Computed values

- Ru(PF2)(PF3)2(ads) on Ru(0001): rev-vdW-DF2 (remark: this method missed its lab check) formation energy ΔE_f with respect to solid ruthenium and gaseous HF, PH3 and H2 -7.58 eV
- Sc(C2H4)Br2* on Al/Sc-terminated Al3Sc(111): RPBE//rev-vdW-DF2 (remark: the same calculation in rev-vdW-DF2 missed its lab check) formation energy ΔE_f with respect to solid scandium and gaseous HBr, CH4 and H2 -2.19 eV
- substitutional F on the O site in amorphous Ga-Zn-O (Ga:Zn = 1:1), O site, d(O–Ga) = 1.84, 1.89 Å and d(O–Zn) = 1.91 Å in the pristine structure, E_F = E_CBM, chemical potentials from ½F2 and ½O2: DD-PBE0 (remark: a learned potential made the glass; not checked against measurements; one site in one model; includes a lasting rearrangement of the glass) formation energy at charge +1 0.50 eV, formation energy at charge -1 -0.35 eV
- atomic Si adsorbed on Ni/Si-terminated NiSi(010) (axes b < a < c): optB88-vdW//rev-vdW-DF2 (remark: the same calculation in rev-vdW-DF2 missed its lab check) formation energy relative to SiH4(g) and H2(g) -0.34 eV
- an O vacancy near the interface of amorphous HfO2 on amorphous Al2O3, 0.5 Å into the amorphous HfO2 from interface 2, at a site bonded to 1 Al + 3 Hf, Fermi level at the VBM of amorphous HfO2, against O2 molecules: HSE06 (remark: one site in one model; not converged with the cell's size; a lower structure may be missing; not checked against measurements) formation energy of the defect with charge q = +2 -1.75 eV
- oxygen interstitial (O_i) in amorphous In-Zn oxide with In:Zn = 2:1, at a site where it rests at charge 0 as a peroxide ion, with O bonded to Zn at 2.02 Å, In at 2.31 Å, and O bonded to In at 2.12 Å, Zn at 2.15 Å, Zn at 2.16 Å, Fermi level at the conduction band minimum, against ½O2: DD-PBE0 (remark: a learned potential made the glass; not checked against measurements, and a related check on crystals missed; one site in one model) formation energy at charge 0 0.84 eV, formation energy at charge -2 -0.71 eV
- interstitial-type H defect near the boundary of non-crystalline HfO2 on non-crystalline SiO2, amorphous HfO2 layer, 4.0 Å away from interface 2, bonded to 1 oxygen when the charge is +1 and to 3 hafnium when it is -1, Fermi level at the top of the valence band of amorphous HfO2, with respect to H2 molecules: HSE06 (remark: one site in one model; not checked against measurements) formation energy of the defect with charge q = +1 -3.31 eV
- AlH2(N(CH3)3)* on Cu(111): r²SCAN+rVV10//rev-vdW-DF2 (remark: the same calculation in rev-vdW-DF2 missed its lab check; some starts fell apart, so it may be short-lived) formation energy ΔE_f with respect to solid aluminum and gaseous CH4, NH3 and H2 1.13 eV